First-principles data

According to HSE06, a W dopant on a Hf site in HfZrO4 [Pc, monoclinic] (polar orthorhombic phase, Hf and Zr in alternate (001) planes, charge -2, spin 1, about C1 symmetry, nucleus: Zr with 7 O at 2.06 to 2.33 Å and 1 W at 2.87 Å, 2.87 Å from the atom with the most spin) (remark: hardly checked against measurements for such a metal; this charge is never the stable one; the isotropic part is numerically unsure by about 3 MHz; the isotropic part lacks core polarization) has a principal ⁹¹Zr hyperfine value (smallest in size) of -0.66 MHz, a principal ⁹¹Zr hyperfine value (middle in size) of -2.48 MHz and a principal ⁹¹Zr hyperfine value (largest in size) of 4.41 MHz.